Calculated properties

r2SCAN+U run on K3FeO3 (space group C2/m), (110) surface, ending in O over K, from the bulk band edges finished: conduction band minimum below the vacuum level = 0.5 eV